Relaxed structures from a DFT study of Si on Al's site next to Y on Al's site in Al2O3 (R-3c)

They can include metastable forms and reference structures, such as a clean host or a free molecule. Learned potentials proposed many of the starting structures, and made any amorphous part.

A periodic cell (Al74O114SiY, charge +1), relaxed in HSE06:
190
Lattice="4.7529 10.9763 -4.3267 7.1293 -9.6043 -4.3267 -11.8822 -1.372 -4.3267" pbc="T T T"
O -0.728 -1.485 -11.884
O 1.649 0.116 -11.911
O -0.909 1.376 -11.916
Al -0.003 0.004 -11.061
Al 0.015 -2.737 -10.564
Al -2.379 1.371 -10.579
Al 2.376 1.372 -10.578
O -1.644 -5.367 -9.732
O -3.829 -4.103 -9.722
O 0.926 -4.113 -9.725
O 3.108 -2.857 -9.742
O -1.637 -2.849 -9.735
O -4.011 -1.256 -9.745
O 5.47 -1.255 -9.741
O 0.745 -1.242 -9.717
O -1.446 0.006 -9.741
O 3.291 0.002 -9.739
O -4.02 1.263 -9.738
O 0.732 1.264 -9.739
O 5.456 1.267 -9.717
O 3.105 2.85 -9.739
O -1.653 2.853 -9.742
O -3.829 4.108 -9.73
O 0.927 4.091 -9.717
O -1.649 5.37 -9.725
Al -4.766 -5.465 -8.875
Al 0.003 -5.485 -8.89
Al -2.364 -1.368 -8.897
Al 2.4 -1.381 -8.912
Al 7.12 -1.363 -8.897
Al -4.743 2.739 -8.888
Al -0.02 2.728 -8.912
Al 4.749 2.769 -8.912
Al -2.376 6.855 -8.89
Al -4.753 -8.209 -8.401
Al -2.373 -4.12 -8.411
Al 2.369 -4.109 -8.412
Al -4.729 -0.006 -8.409
Al 0.008 0.013 -8.412
Al 4.737 0.001 -8.412
Al 9.506 0.005 -8.411
Al -2.367 4.119 -8.412
Al 2.383 4.103 -8.412
Al -4.773 8.221 -8.401
O -0.925 -9.606 -7.584
O -3.101 -8.346 -7.584
O -0.731 -6.762 -7.589
O -5.487 -6.748 -7.551
O -3.299 -5.487 -7.558
O 1.454 -5.486 -7.572
O -5.489 -4.236 -7.566
O -0.723 -4.234 -7.574
O 4.003 -4.213 -7.565
O -3.077 -2.638 -7.568
O 1.645 -2.6 -7.582
O 6.395 -2.618 -7.575
O -5.587 -1.434 -7.59
O -0.905 -1.362 -7.575
O 3.824 -1.379 -7.589
O 8.576 -1.345 -7.568
O -3.089 -0.113 -7.575
O 6.385 -0.102 -7.575
O -5.422 1.501 -7.562
O -0.731 1.493 -7.589
O 8.781 1.491 -7.574
O 6.182 2.725 -7.582
O -3.274 2.756 -7.565
O -5.478 4.001 -7.566
O -0.699 3.991 -7.582
O 4.035 4.002 -7.589
O 8.776 4.003 -7.572
O -7.846 5.597 -7.566
O -3.102 5.599 -7.572
O 1.648 5.581 -7.575
O -5.671 6.855 -7.551
O -0.929 6.859 -7.574
O -3.115 8.13 -7.589
O -7.516 -0.106 -7.549
O 1.683 -0.015 -7.523
O 3.924 1.465 -7.523
O 1.522 2.666 -7.523
Al -7.135 -6.862 -6.727
Al -2.372 -6.86 -6.734
Al 2.377 -6.855 -6.727
Al -4.717 -2.775 -6.731
Al -0.006 -2.748 -6.732
Al 4.753 -2.74 -6.734
Al 9.514 -2.697 -6.731
Al -7.043 1.421 -6.699
Al -2.373 1.369 -6.734
Al 7.135 1.369 -6.732
Al -4.749 5.485 -6.727
Al -0.001 5.494 -6.732
Al 4.748 5.487 -6.734
Al -2.379 9.6 -6.734
Si 2.376 1.372 -6.639
Al 0 -5.486 -6.253
Al -2.378 -1.381 -6.254
Al 2.379 -1.387 -6.259
Al 7.138 -1.369 -6.254
Al -0.015 2.749 -6.259
Al 4.764 2.755 -6.259
Al -2.375 6.859 -6.253
Al 2.369 6.866 -6.254
Al 2.363 -9.595 -6.237
Al -4.755 -5.505 -6.237
Al 4.724 -5.462 -6.245
Al -7.053 -1.37 -6.243
Al -9.546 2.81 -6.243
Al -4.717 2.756 -6.245
Al 7.121 6.823 -6.245
O -8.787 -1.452 -5.49
O 3.136 0.131 -5.5
O -8.609 1.349 -5.491
O 0.921 1.334 -5.5
O 3.071 2.651 -5.499
O 3.098 -8.118 -5.398
O 0.92 -6.856 -5.416
O 5.662 -6.853 -5.407
O -1.649 -5.612 -5.415
O 3.095 -5.598 -5.403
O 7.832 -5.575 -5.362
O -8.779 -4.018 -5.407
O -4.026 -4.018 -5.408
O 0.726 -4.011 -5.412
O 5.468 -3.995 -5.4
O -6.203 -2.754 -5.406
O -1.459 -2.759 -5.419
O 3.289 -2.739 -5.402
O -4.016 -1.493 -5.396
O 0.72 -1.503 -5.428
O 5.486 -1.491 -5.422
O -6.368 0.121 -5.362
O -1.658 0.11 -5.422
O -3.818 1.378 -5.4
O 5.694 1.376 -5.428
O -6.39 2.638 -5.407
O -1.641 2.636 -5.402
O -4.02 4.234 -5.403
O 0.714 4.243 -5.428
O 5.479 4.219 -5.402
O -1.461 5.492 -5.412
O 3.3 5.497 -5.422
O 5.478 6.734 -5.4
O 0.716 6.759 -5.418
O 3.091 8.34 -5.396
O 0.909 9.612 -5.408
Al 4.748 -8.231 -4.563
Al -2.38 -4.129 -4.57
Al 2.366 -4.123 -4.561
Al -0.048 -0.061 -4.591
Al -9.506 0 -4.563
Al 4.829 -0.01 -4.591
Al -2.378 4.128 -4.561
Al 2.347 4.188 -4.591
Al -4.727 0 -4.548
Al 4.739 8.21 -4.548
Al 2.373 -6.87 -4.085
Al -0.018 -2.762 -4.082
Al -4.758 -2.746 -4.084
Al 4.743 -2.744 -4.087
Al -7.11 1.361 -4.074
Al -2.372 1.38 -4.087
Al -0.007 5.512 -4.082
Al 4.757 5.48 -4.086
Y 2.376 1.372 -3.685
O -0.825 -1.305 -3.263
O 4.007 -1.231 -3.274
O -0.693 1.261 -3.274
O 3.815 4.085 -3.274
O 1.658 5.483 -3.263
O 1.647 -5.403 -3.238
O -0.931 -4.129 -3.248
O 3.827 -4.117 -3.239
O -3.124 -2.877 -3.241
O 1.634 -2.915 -3.235
O -5.479 -1.26 -3.231
O 1.289 -0.298 -3.222
O -3.301 0.012 -3.239
O -5.478 1.266 -3.224
O -3.103 2.86 -3.239
O 1.473 3.148 -3.222
O -0.965 4.158 -3.235
Al 2.375 -1.472 -2.373
Al -2.422 -1.388 -2.404
Al -0.086 2.795 -2.373
Al -0.037 -0.068 -1.916
O 0.759 1.475 -1.164
O -1.66 -0.112 -1.079
O 0.912 -1.406 -1.035

A periodic cell (Al74O114SiY, charge -1), relaxed in HSE06:
190
Lattice="4.7529 10.9763 -4.3267 7.1293 -9.6043 -4.3267 -11.8822 -1.372 -4.3267" pbc="T T T"
O -0.732 -1.485 -11.91
O 1.65 0.111 -11.885
O -0.919 1.369 -11.889
Al -0.001 -0.013 -11.05
Al -0.008 -2.753 -10.584
Al -2.372 1.374 -10.571
Al 2.376 1.372 -10.549
O 3.088 -2.871 -9.754
O 0.712 -1.284 -9.774
O 5.498 -1.26 -9.751
O -1.465 -0.016 -9.751
O 5.508 1.259 -9.774
O -1.655 2.877 -9.754
O 0.907 4.141 -9.774
O -1.646 -5.372 -9.724
O -3.816 -4.133 -9.746
O 0.908 -4.126 -9.739
O -1.655 -2.86 -9.737
O -4.025 -1.272 -9.745
O 3.304 0.002 -9.73
O -4.014 1.259 -9.725
O 0.725 1.253 -9.73
O 3.099 2.861 -9.73
O -3.821 4.129 -9.733
O -1.651 5.393 -9.739
Al -4.748 -5.492 -8.894
Al -0.003 -5.487 -8.884
Al -2.387 -1.375 -8.9
Al 2.362 -1.39 -8.914
Al 7.136 -1.379 -8.9
Al 4.775 2.741 -8.914
Al -4.733 2.756 -8.891
Al -0.009 2.766 -8.914
Al -2.375 6.862 -8.884
Al -4.753 -8.232 -8.392
Al -2.38 -4.117 -8.417
Al 2.373 -4.145 -8.419
Al -4.772 0.007 -8.421
Al -0.021 -0.005 -8.411
Al 4.767 -0.014 -8.411
Al 9.508 -0.002 -8.417
Al -2.401 4.134 -8.419
Al 2.381 4.136 -8.411
Al -4.754 8.233 -8.392
O 3.861 -1.465 -7.668
O -0.824 1.505 -7.668
O 4.09 4.077 -7.668
O -0.922 -9.602 -7.558
O -3.106 -8.345 -7.558
O -5.481 -6.746 -7.573
O -0.733 -6.749 -7.562
O -3.297 -5.483 -7.583
O 1.449 -5.504 -7.573
O 4.032 -4.252 -7.582
O -5.479 -4.236 -7.57
O -0.736 -4.231 -7.571
O 1.635 -2.728 -7.561
O 6.426 -2.654 -7.582
O -3.125 -2.641 -7.58
O -5.692 -1.369 -7.572
O -0.955 -1.38 -7.575
O 8.601 -1.385 -7.58
O 1.58 -0.311 -7.626
O -3.136 -0.123 -7.582
O 6.425 -0.137 -7.575
O -5.5 1.491 -7.574
O 4.232 1.525 -7.626
O 8.785 1.478 -7.571
O -3.323 2.75 -7.582
O 6.297 2.781 -7.561
O 1.316 2.903 -7.626
O -5.478 4.016 -7.564
O 8.794 4.008 -7.573
O -0.805 4.064 -7.561
O -7.851 5.606 -7.57
O -3.116 5.613 -7.573
O 1.658 5.633 -7.575
O -5.677 6.859 -7.573
O -0.921 6.869 -7.571
O -3.103 8.125 -7.562
Al -7.12 -6.859 -6.728
Al -2.388 -6.853 -6.723
Al 2.372 -6.87 -6.728
Al 4.779 -2.766 -6.744
Al 9.516 -2.753 -6.733
Al -4.766 -2.749 -6.733
Al -0.022 -2.747 -6.734
Al -7.121 1.406 -6.696
Al -2.41 1.36 -6.744
Al 7.142 1.356 -6.734
Al -4.76 5.496 -6.728
Al 0.007 5.508 -6.734
Al 4.758 5.523 -6.744
Al -2.366 9.611 -6.723
Y 2.376 1.372 -6.422
Al 2.388 -9.606 -6.257
Al -4.758 -5.477 -6.257
Al 4.748 -5.498 -6.25
Al 2.384 -1.52 -6.297
Al -2.409 -1.382 -6.262
Al 7.154 -1.394 -6.262
Al -4.76 2.753 -6.25
Al -0.132 2.811 -6.297
Al 4.876 2.825 -6.297
Al 2.383 6.893 -6.262
Al 7.14 6.861 -6.25
Al -0.002 -5.493 -6.244
Al -7.125 -1.382 -6.218
Al -9.5 2.754 -6.218
Al -2.381 6.864 -6.244
O 3.335 -0.302 -5.497
O 0.446 1.378 -5.497
O 3.346 3.04 -5.497
O 3.118 -8.127 -5.413
O 0.942 -6.866 -5.428
O 5.67 -6.861 -5.395
O -1.659 -5.584 -5.424
O 3.109 -5.616 -5.406
O 7.856 -5.602 -5.392
O -8.776 -4.007 -5.395
O -4.027 -3.998 -5.41
O 0.72 -4.014 -5.399
O 5.5 -4.039 -5.415
O 3.324 -2.853 -5.43
O -6.207 -2.749 -5.398
O -1.466 -2.739 -5.418
O 5.553 -1.558 -5.397
O -8.772 -1.489 -5.372
O -4.049 -1.49 -5.419
O 0.721 -1.494 -5.394
O -6.404 0.113 -5.393
O -1.75 0.086 -5.397
O -8.584 1.381 -5.372
O -3.872 1.372 -5.415
O 5.685 1.372 -5.394
O -6.401 2.636 -5.395
O -1.757 2.664 -5.43
O -4.043 4.232 -5.406
O 0.721 4.238 -5.394
O 5.561 4.305 -5.43
O -1.46 5.499 -5.398
O 3.325 5.589 -5.397
O 0.736 6.755 -5.418
O 5.5 6.783 -5.415
O 3.11 8.367 -5.419
O 0.927 9.602 -5.41
Al 4.752 -8.235 -4.557
Al -2.374 -4.106 -4.574
Al 2.375 -4.14 -4.564
Al 4.792 -0.076 -4.589
Al -4.76 -0.002 -4.567
Al -0.086 0.004 -4.589
Al -2.397 4.129 -4.564
Al 2.422 4.188 -4.589
Al 4.754 8.239 -4.567
Al -9.506 0 -4.531
Al 2.403 -6.848 -4.093
Al 4.753 -2.77 -4.095
Al -4.753 -2.741 -4.09
Al 0.015 -2.732 -4.094
Al -7.13 1.371 -4.066
Al -2.4 1.385 -4.095
Al 0.002 5.469 -4.094
Al 4.775 5.502 -4.095
Si 2.376 1.372 -3.816
O 1.666 -5.357 -3.255
O -0.916 -4.083 -3.255
O -3.102 -2.834 -3.253
O -5.478 -1.263 -3.256
O 3.84 -4.125 -3.237
O 1.664 -2.842 -3.247
O 4.052 -1.289 -3.197
O -0.717 -1.246 -3.246
O -3.306 0.003 -3.243
O -5.479 1.259 -3.247
O -0.767 1.252 -3.197
O -3.117 2.853 -3.237
O -0.918 4.096 -3.247
O 3.843 4.154 -3.197
O 1.655 5.36 -3.246
O 1.474 0.032 -3.131
O 3.987 1.261 -3.131
O 1.666 2.823 -3.13
Al -2.375 -1.358 -2.406
Al 2.4 -1.397 -2.369
Al -0.034 2.736 -2.369
Al -0.012 0.001 -1.891
O 0.922 -1.371 -1.066
O -1.654 -0.111 -1.071
O 0.718 1.481 -1.045

A periodic cell (Al74O114SiY, charge +1), relaxed in DD-r2SCAN (32.2% exact exchange):
190
Lattice="4.7188 10.8976 -4.2966 7.0782 -9.5354 -4.2966 -11.797 -1.3622 -4.2966" pbc="T T T"
O -0.724 -1.474 -11.804
O 1.636 0.114 -11.832
O -0.901 1.366 -11.837
Al -0.003 0.004 -10.985
Al 0.015 -2.717 -10.494
Al -2.362 1.361 -10.509
Al 2.359 1.362 -10.508
O -1.632 -5.329 -9.667
O -3.803 -4.073 -9.657
O 0.918 -4.084 -9.66
O -1.624 -2.828 -9.669
O 3.086 -2.835 -9.677
O -3.981 -1.248 -9.68
O 0.74 -1.234 -9.651
O 5.43 -1.246 -9.676
O -1.436 0.006 -9.676
O 3.266 0.002 -9.674
O -3.99 1.254 -9.673
O 0.727 1.256 -9.674
O 5.416 1.258 -9.651
O -1.64 2.831 -9.677
O 3.082 2.828 -9.674
O -3.802 4.078 -9.664
O 0.92 4.062 -9.651
O -1.637 5.332 -9.66
Al -4.732 -5.425 -8.814
Al 0.003 -5.446 -8.83
Al -2.347 -1.359 -8.837
Al 2.382 -1.37 -8.85
Al 7.068 -1.353 -8.837
Al -4.708 2.719 -8.827
Al -0.019 2.708 -8.85
Al 4.714 2.748 -8.85
Al -2.359 6.806 -8.83
Al -2.356 -4.09 -8.356
Al 2.352 -4.08 -8.356
Al -4.695 -0.007 -8.354
Al 0.008 0.012 -8.356
Al 4.703 0.001 -8.356
Al 9.438 0.005 -8.356
Al -2.35 4.089 -8.356
Al 2.365 4.073 -8.356
Al -4.72 -8.15 -8.347
Al -4.74 8.161 -8.347
O -0.918 -9.537 -7.535
O -3.079 -8.286 -7.535
O -5.448 -6.701 -7.501
O -0.727 -6.715 -7.54
O -3.275 -5.448 -7.508
O 1.444 -5.447 -7.522
O -5.451 -4.205 -7.515
O -0.719 -4.204 -7.524
O 3.972 -4.182 -7.514
O -3.054 -2.621 -7.518
O 1.633 -2.583 -7.531
O 6.348 -2.599 -7.525
O -5.544 -1.426 -7.54
O -0.898 -1.353 -7.524
O 3.797 -1.368 -7.537
O 8.514 -1.335 -7.518
O -7.453 -0.104 -7.502
O -3.066 -0.112 -7.525
O 6.338 -0.101 -7.524
O 1.67 -0.014 -7.472
O -5.382 1.49 -7.511
O -0.725 1.481 -7.537
O 3.895 1.454 -7.472
O 8.718 1.48 -7.524
O 1.511 2.646 -7.472
O -3.249 2.736 -7.514
O 6.138 2.706 -7.531
O -5.44 3.973 -7.515
O -0.694 3.963 -7.531
O 4.004 3.973 -7.537
O 8.713 3.975 -7.522
O 1.636 5.54 -7.524
O -7.79 5.556 -7.515
O -3.081 5.559 -7.522
O -5.63 6.806 -7.501
O -0.923 6.81 -7.524
O -3.093 8.073 -7.54
Al -7.084 -6.813 -6.682
Al -2.355 -6.811 -6.689
Al 2.36 -6.806 -6.682
Al -4.682 -2.757 -6.685
Al -0.006 -2.729 -6.687
Al 4.719 -2.72 -6.689
Al 9.446 -2.676 -6.685
Al -6.99 1.411 -6.656
Al -2.356 1.359 -6.689
Al 7.084 1.36 -6.687
Al -4.715 5.445 -6.682
Al 4.714 5.447 -6.689
Al -0.002 5.455 -6.687
Al -2.362 9.531 -6.689
Si 2.359 1.362 -6.59
Al 2.345 -9.526 -6.197
Al -4.721 -5.466 -6.197
Al 0 -5.447 -6.212
Al 4.689 -5.423 -6.205
Al -6.999 -1.361 -6.204
Al -2.361 -1.372 -6.214
Al 2.362 -1.378 -6.217
Al 7.086 -1.359 -6.214
Al -4.683 2.736 -6.205
Al -0.015 2.729 -6.217
Al 4.73 2.734 -6.217
Al -9.479 2.792 -6.204
Al -2.359 6.81 -6.212
Al 2.351 6.816 -6.214
Al 7.069 6.773 -6.205
O -8.725 -1.438 -5.461
O 3.114 0.13 -5.461
O -8.55 1.336 -5.461
O 0.914 1.324 -5.461
O 3.048 2.632 -5.461
O 3.076 -8.06 -5.363
O 0.912 -6.807 -5.38
O 5.621 -6.804 -5.372
O -1.637 -5.572 -5.379
O 3.073 -5.558 -5.368
O -8.716 -3.99 -5.372
O -3.997 -3.991 -5.373
O 0.721 -3.984 -5.376
O 5.429 -3.968 -5.365
O -6.159 -2.734 -5.37
O -1.45 -2.74 -5.383
O 3.265 -2.72 -5.366
O -3.986 -1.482 -5.36
O 0.714 -1.493 -5.394
O 5.447 -1.48 -5.386
O -1.646 0.108 -5.386
O -3.792 1.368 -5.365
O 5.654 1.366 -5.394
O -6.344 2.62 -5.372
O -1.629 2.618 -5.366
O -3.991 4.203 -5.368
O 0.708 4.214 -5.394
O 5.441 4.187 -5.366
O -1.452 5.453 -5.376
O 3.276 5.457 -5.386
O 0.711 6.712 -5.383
O 5.439 6.686 -5.365
O 3.069 8.279 -5.36
O 0.901 9.543 -5.373
O 7.775 -5.534 -5.327
O -6.322 0.119 -5.327
Al -0.046 -0.061 -4.562
Al 4.793 -0.01 -4.562
Al 2.329 4.156 -4.562
Al 4.714 -8.172 -4.533
Al -2.363 -4.1 -4.54
Al 2.349 -4.094 -4.531
Al -9.438 0 -4.533
Al -4.692 -0.001 -4.518
Al -2.361 4.099 -4.531
Al 4.704 8.15 -4.518
Al 2.356 -6.821 -4.06
Al -4.725 -2.727 -4.059
Al -0.018 -2.742 -4.057
Al 4.709 -2.724 -4.061
Al -7.058 1.351 -4.05
Al -2.355 1.37 -4.061
Al 4.722 5.441 -4.061
Al -0.007 5.473 -4.057
Y 2.359 1.362 -3.64
O 3.977 -1.222 -3.254
O -0.688 1.253 -3.254
O 3.787 4.055 -3.254
O 1.634 -5.366 -3.217
O -0.924 -4.1 -3.228
O 3.8 -4.087 -3.218
O -3.103 -2.856 -3.221
O 1.621 -2.896 -3.215
O -5.441 -1.252 -3.211
O -0.823 -1.298 -3.244
O 1.276 -0.305 -3.205
O -3.277 0.011 -3.218
O -5.439 1.257 -3.204
O -3.082 2.838 -3.218
O 1.456 3.133 -3.205
O -0.96 4.13 -3.215
O 1.646 5.447 -3.244
Al 2.357 -1.464 -2.359
Al -2.406 -1.379 -2.389
Al -0.088 2.777 -2.359
Al -0.039 -0.07 -1.907
O 0.757 1.463 -1.164
O -1.649 -0.111 -1.074
O 0.904 -1.397 -1.03

A periodic cell (Al74O114SiY, charge -1), relaxed in DD-r2SCAN (32.2% exact exchange):
190
Lattice="4.7188 10.8976 -4.2966 7.0782 -9.5354 -4.2966 -11.797 -1.3622 -4.2966" pbc="T T T"
O -0.727 -1.474 -11.824
O 1.638 0.109 -11.799
O -0.912 1.358 -11.803
Al -0.001 -0.013 -10.969
Al -0.008 -2.734 -10.508
Al -2.355 1.364 -10.495
Al 2.359 1.362 -10.472
O -1.634 -5.335 -9.654
O -3.788 -4.104 -9.675
O 0.901 -4.097 -9.669
O 3.066 -2.85 -9.684
O -1.642 -2.839 -9.666
O -3.995 -1.264 -9.674
O 0.707 -1.276 -9.703
O 5.46 -1.252 -9.68
O -1.455 -0.016 -9.68
O 3.28 0.001 -9.659
O 0.72 1.245 -9.659
O -3.984 1.25 -9.655
O 5.469 1.251 -9.703
O 3.077 2.84 -9.659
O -1.643 2.856 -9.684
O -3.794 4.099 -9.663
O 0.9 4.111 -9.703
O -1.639 5.354 -9.669
Al -4.714 -5.454 -8.828
Al -0.002 -5.448 -8.818
Al -2.37 -1.365 -8.835
Al 2.345 -1.381 -8.849
Al 7.085 -1.37 -8.835
Al -4.698 2.736 -8.826
Al -0.009 2.746 -8.849
Al 4.742 2.721 -8.849
Al -2.358 6.812 -8.818
Al -2.362 -4.088 -8.356
Al 2.356 -4.116 -8.359
Al -4.737 0.007 -8.36
Al -0.021 -0.005 -8.35
Al 4.733 -0.015 -8.35
Al 9.439 -0.002 -8.356
Al -2.384 4.104 -8.359
Al 2.365 4.106 -8.35
Al -4.718 -8.173 -8.332
Al -4.72 8.174 -8.332
O 3.834 -1.457 -7.612
O 1.567 -0.312 -7.569
O -0.819 1.494 -7.612
O 4.205 1.513 -7.569
O 1.305 2.885 -7.569
O 4.062 4.049 -7.612
O -0.915 -9.534 -7.502
O -3.084 -8.285 -7.502
O -5.442 -6.699 -7.518
O -0.728 -6.701 -7.507
O 1.44 -5.465 -7.517
O -3.273 -5.445 -7.528
O -5.44 -4.205 -7.514
O -0.732 -4.201 -7.515
O 4.004 -4.222 -7.526
O 1.622 -2.711 -7.506
O -3.103 -2.623 -7.524
O 6.38 -2.636 -7.526
O -5.651 -1.359 -7.516
O -0.948 -1.37 -7.519
O 8.541 -1.376 -7.524
O -3.114 -0.122 -7.526
O 6.379 -0.136 -7.519
O -5.462 1.479 -7.519
O 8.722 1.467 -7.515
O -3.299 2.73 -7.526
O 6.255 2.76 -7.506
O -5.439 3.988 -7.509
O -0.8 4.036 -7.506
O 8.731 3.98 -7.517
O -7.795 5.565 -7.514
O -3.094 5.571 -7.517
O 1.646 5.592 -7.519
O -5.635 6.81 -7.518
O -0.913 6.82 -7.515
O -3.081 8.067 -7.507
Al -7.068 -6.81 -6.678
Al -2.371 -6.804 -6.672
Al 2.355 -6.821 -6.678
Al -4.732 -2.73 -6.682
Al -0.022 -2.728 -6.683
Al 4.745 -2.748 -6.693
Al 9.448 -2.733 -6.682
Al 7.092 1.345 -6.683
Al -2.393 1.35 -6.693
Al -4.726 5.457 -6.678
Al 0.007 5.469 -6.683
Al 4.725 5.483 -6.693
Al -2.348 9.541 -6.672
Al -7.069 1.396 -6.645
Y 2.359 1.362 -6.368
Al 2.366 -1.511 -6.252
Al -0.133 2.792 -6.252
Al 4.843 2.805 -6.252
Al 2.371 -9.537 -6.212
Al -0.002 -5.454 -6.199
Al 4.714 -5.46 -6.205
Al -4.724 -5.437 -6.212
Al -7.074 -1.373 -6.172
Al -2.392 -1.373 -6.216
Al 7.103 -1.385 -6.216
Al -9.431 2.734 -6.172
Al -4.726 2.734 -6.205
Al -2.364 6.814 -6.199
Al 2.366 6.844 -6.216
Al 7.089 6.812 -6.205
O 3.317 -0.309 -5.455
O 0.433 1.368 -5.455
O 3.328 3.027 -5.455
O 3.097 -8.069 -5.373
O 0.935 -6.817 -5.387
O 5.629 -6.812 -5.354
O 3.087 -5.576 -5.366
O 7.801 -5.562 -5.353
O -1.647 -5.544 -5.383
O -8.713 -3.978 -5.354
O -3.997 -3.97 -5.37
O 0.715 -3.986 -5.358
O 5.462 -4.012 -5.375
O 3.3 -2.835 -5.39
O -6.163 -2.729 -5.357
O -1.456 -2.72 -5.377
O -4.02 -1.479 -5.379
O 0.717 -1.483 -5.354
O 5.516 -1.548 -5.355
O -6.358 0.111 -5.353
O -1.739 0.083 -5.355
O -3.846 1.362 -5.375
O 5.644 1.362 -5.354
O -6.355 2.617 -5.354
O -1.746 2.646 -5.39
O -4.013 4.2 -5.366
O 0.716 4.207 -5.354
O 5.523 4.275 -5.39
O -1.45 5.46 -5.358
O 3.301 5.551 -5.355
O 0.732 6.707 -5.377
O 5.461 6.736 -5.375
O 3.088 8.306 -5.379
O 0.919 9.533 -5.37
O -8.708 -1.478 -5.331
O -8.523 1.371 -5.331
Al 4.76 -0.077 -4.554
Al -0.087 0.002 -4.554
Al 2.404 4.161 -4.554
Al 4.718 -8.176 -4.521
Al -2.357 -4.077 -4.538
Al 2.359 -4.111 -4.529
Al -9.438 0 -4.494
Al -4.726 -0.002 -4.532
Al -2.38 4.098 -4.529
Al 4.72 8.18 -4.532
Al 2.386 -6.799 -4.063
Al 4.719 -2.751 -4.065
Al -4.719 -2.722 -4.06
Al 0.015 -2.713 -4.064
Al -2.382 1.375 -4.065
Al 0.002 5.429 -4.064
Al 4.741 5.462 -4.065
Al -7.079 1.361 -4.035
Si 2.359 1.362 -3.776
O 1.654 -5.319 -3.23
O -0.908 -4.054 -3.229
O 3.814 -4.095 -3.212
O -3.08 -2.813 -3.228
O 1.652 -2.821 -3.222
O -5.439 -1.255 -3.231
O 4.023 -1.281 -3.171
O -0.711 -1.239 -3.219
O -3.282 0.002 -3.218
O -0.762 1.242 -3.171
O -5.44 1.25 -3.221
O -3.094 2.831 -3.212
O -0.91 4.066 -3.222
O 3.816 4.124 -3.171
O 1.642 5.321 -3.219
O 1.468 0.035 -3.104
O 3.954 1.253 -3.105
O 1.656 2.798 -3.104
Al -2.358 -1.349 -2.386
Al 2.383 -1.388 -2.349
Al -0.034 2.716 -2.349
Al -0.012 0.001 -1.875
O 0.916 -1.361 -1.056
O -1.642 -0.11 -1.06
O 0.714 1.469 -1.035
